DFT results

compound, space group, case, functional, remark, result
bare Ru(0001), -, "F atom (bonded to W; F-W 1.88 Å) of intact adsorbed WF6, coverage 0.99 per nm²", r2SCAN ΔSCF on r2SCAN+rVV10 geometries, "its lab check passed, but had no case like this", "core-level F 1s binding energy (from the Fermi level, calibrated to one measured line) 683.30 eV"
Al substituting for Ru at the Σ3 (112)[11̄0] symmetric tilt grain boundary in RuAl with the CsCl structure, -, areal concentration: one antisite defect in every 0.87 nm², DFT (r2SCAN), not checked against measurements; the host has moments that may be an artifact, segregation energy from a substitutional site in bulk RuAl (negative if bound) (most stable site) -0.64 eV
low-density amorphous InGaZnO₄ (4.75 g/cm³), -, "In atom (neighbours O at 2.06, 2.08, 2.10 and 2.23 Å; nearest metal Zn at 3.00 Å; 2.46 Å from the defect) at an O vacancy holding two H (charge +1; as H2; the missing O was bonded to 2 In, 1 Ga and 1 Zn; nearest metals Zn at 2.2 Å, Ga at 2.3 Å, In at 2.6 Å, In at 2.6 Å and Ga at 3.2 Å)", DFT (r2SCAN), a learned potential made the glass; this form is never the stable one in HSE06, net s spin on the atom (in its PAW sphere) 0.005 electrons; net p spin on the atom (in its PAW sphere) 0.004 electrons; net d spin on the atom (in its PAW sphere) 0.003 electrons
the reaction MoO2Br2* → MoO2Br* + Br* on Mo(110) precovered with 10.7 H per nm², -, 1.12 nm² cell, r2SCAN+rVV10//rev-vdW-DF2, "the same calculation in rev-vdW-DF2 missed its lab check on clean surfaces' barriers; the layer rearranges into a higher form than its reference, and a lower one may exist", "energy of the transition state relative to the gas-phase reactant -4.71 eV; energy of the transition state less that on the clean surface, both relative to the gas 1.04 eV"
the reaction Ni(tmeda)Cl2(g) + 5/4 Si2H6(g) → NiSi2(s) + tmeda(g) + 1/2 SiCl4(g) + 15/4 H2(g), -, tmeda: tetramethylethylenediamine, r2SCAN+rVV10//rev-vdW-DF2, "this method missed its lab check, putting depositions too far uphill", electronic reaction energy -1.84 eV; reaction free energy with each gas at 1 bar (200 °C) -3.68 eV; reaction free energy with each gas at 1 bar (300 °C) -4.01 eV; reaction free energy with each gas at 1 bar (400 °C) -4.35 eV
D022 TaNi3, I4/mmm, -, DFT (PBEsol), not checked against measurements, electron-phonon coupling constant λ 0.154; transport electron-phonon coupling constant λ_tr (along a) 0.159; transport electron-phonon coupling constant λ_tr (along c) 0.166; logarithmic average phonon energy ω_log 19.7 meV
"OH/H-terminated Si(100)-(2×1), one OH and one H per dimer with the OH all on one side of the row, with 1.7 OH per nm² replaced by Cl", -, 1.18 nm² supercell, r2SCAN+rVV10, this method missed its lab check on level shifts, shift of the vacuum level from the unmodified surface (against the potential deep in the slab) 0.62 eV
PF₃ on IrAl(110) with mixed Al/Ir termination, -, supercell area of 1.02 nm², RPBE//rev-vdW-DF2, "not checked against measurements; a forced packing, past saturation", mean adsorption energy per adsorbate (negative if bound) (6.8 per nm²) 0.13 eV; mean adsorption energy per adsorbate (negative if bound) (7.8 per nm²) 1.03 eV
transition state for H diffusion into Si-terminated CoSi₂(111), -, "the most weakly bound atom of an adsorbed layer of 10.1 H atoms/nm² (5 per cell), with the others left on the surface, between its most stable site up to 2.58 Å deep and that 2.58 to 5.16 Å deep", rev-vdW-DF2, -, vibrational frequency of H in the fixed host (lower of two modes across the path) 1142 cm⁻¹; vibrational frequency of H in the fixed host (higher of two modes across the path) 1727 cm⁻¹
the reaction Cu(hfac)(vtms)* → Cu(vtms)* + hfac* on Al-terminated θ-CuAl2(001) precovered with 5.5 CH3 per nm², -, "1.83 nm² cell, hfac: hexafluoroacetylacetonate, vtms: vinyltrimethylsilane, SiC5H12", optB88-vdW//rev-vdW-DF2, "the same calculation in rev-vdW-DF2 missed its lab check on clean surfaces' barriers; the surface itself rearranges; the layer rearranges into a higher form than its reference, and a lower one may exist; it may split as it lands", activation barrier from the adsorbed reactant 0.25 eV
Ba-doped monoclinic Hf₀.₅Zr₀.₅O₂ (P21/c) with Ba on 9.38% of cation sites and charge-compensating vacancies on 4.69% of O sites, -, "zero pressure, one Zr₁₅Hf₁₄Ba₃O₆₁ SQS", HSE06 on r2SCAN+rVV10 geometries, not checked against measurements; a more distorted form of the stress-free polar phase is lower, energy relative to the polar Pca21 phase -44.2 meV per formula unit
gas-phase dissociation Hdmap → dmap + H, -, "parent molecule: 1-dimethylamino-2-propanol, dmap: 1-dimethylamino-2-propoxyl radical", B2GP-PLYP-D3(BJ)//ωB97X-D3(BJ), not checked against measurements, bond dissociation energy at 0 K 4.46 eV
adsorbate-free Si₀.₇₅Ge₀.₂₅(001)-(2×1) with its in-plane lattice constrained to that of Si (−1.0%), -, "reaction SiH4(g) → SiH3* + H* (dissociative adsorption; SiH3 goes to the Ge atom and H to the Si atom) at the two atoms of one dimer (bare Si and bare Ge), 2.36 nm² supercell", transition-state theory on HSE06-D3(BJ)//r2SCAN+rVV10, r2SCAN+rVV10 missed its lab check on barriers; one random arrangement of the alloy, "log10 of the rate of crossing the barrier in s⁻¹ (from the gas at 1 Torr, per free site, 400 °C) 3.1; log10 of the rate of crossing the barrier in s⁻¹ (from the gas at 1 Torr, per free site, 600 °C) 3.1; log10 of the rate of crossing the barrier in s⁻¹ (from the gas at 1 Torr, per free site, 800 °C) 3.2; log10 of the rate of crossing the barrier in s⁻¹ (from the gas at 1 Torr, per free site, 1000 °C) 3.3; log10 of the rate constant of crossing the barrier in s⁻¹ (from the adsorbed state, 400 °C) 8.9; log10 of the rate constant of crossing the barrier in s⁻¹ (from the adsorbed state, 600 °C) 9.7"
amorphous Si₃N₄ with 4.3×10¹⁴ cm⁻² NH₂ and 4.3×10¹⁴ cm⁻² NH, -, "reaction [C6H4N3]* + Hf(NMe2)4 → NMe2* + [C6H4N3]Hf(NMe2)3 (Hf(NMe2)4 = tetrakis(dimethylamido)hafnium) at a full inhibitor layer of benzotriazole (bound by benzotriazole + NH2* → C6H4N3* + NH3; 3.4 per nm²), less one molecule per cell,, A = 1.16 nm², P = 10 Pa", transition-state theory on r2SCAN+rVV10, "not checked against measurements; from a constrained structure, not a true saddle; its edge-sharing tetrahedra may be unusually reactive; one patch of a glass that a learned potential made; the slab has a lower form; the top may be a constrained point on the way into the layer; with estimated vibrations", log10 of the prefactor of the reaction from the adsorbed state in s⁻¹ (250 °C) 8.5; log10 of the rate constant of the reaction from the adsorbed state in s⁻¹ (250 °C) -8.6
amorphous In-Ga-O with In:Ga = 1:1, -, "O atom (neighbours Ga at 2.01 Å (which has 5 O), In at 2.19 Å (5 O), In at 2.21 Å (6 O), Ga at 2.31 Å (4 O); 2.3 Å from the defect) at an O vacancy holding one H (charge +1; as H on metal; the missing O was bonded to 3 In and 1 Ga; nearest metals Ga at 1.8 Å, In at 2.3 Å, In at 2.4 Å, Ga at 3.2 Å and In at 3.3 Å)", LAK ΔSCF on r2SCAN geometries, "not checked against measurements; a learned potential made the glass; without the cell's charged background, about 0.2 eV higher per unit of positive charge", core-level O 1s binding-energy shift (relative to its element's mean in the defect-free film) -0.11 eV
pristine (1̄11) facet of m-HfO₂, -, "Al atom (bonded to 2 C and Cl, and to O of the surface) of intact adsorbed AlMe2Cl, θ = 0.76 nm⁻²", r2SCAN+rVV10, -, shortest bond length Al-C 1.94 Å; longest bond length Al-C 2.01 Å; bond length Al-Cl 2.30 Å; bond length Al-O (to the surface) 1.76 Å; height above the adsorbate-free surface's top heavy atom 1.6 Å